Simulation summary

- AuCuTi2 (P4mm): r²SCAN electric field gradient (EFG) Vzz at copper nuclei -2.78 ×10²¹ V/m², asymmetry parameter of the electric field gradient at Cu 0.00, Cu quadrupolar coupling constant CQ (absolute value) 14.8 MHz, highest pure quadrupole resonance frequency of copper 7.38 MHz
- C20H36I2N4NiO2 (P-1): r²SCAN+rVV10 bulk elastic modulus 12 GPa
- Nd3Se4 (I-43d): HSE06 (remark: 4f levels left out) computed Eg 0.00 eV
- Mn2NiSe4 (Fd-3m): r²SCAN reflectance dip wavelength 740 nm, R_min at the reflectivity dip 33 %